## Sc2S (space group P6_3mc)
PBEsol results
resistivity times mean free path, ρλ (along c): 21.30 10⁻¹⁶ Ω m²

## VZn3Cu2 (space group P4/mmm)
r2SCAN results
resistivity times mean free path, ρλ (along c): 12.73 10⁻¹⁶ Ω m²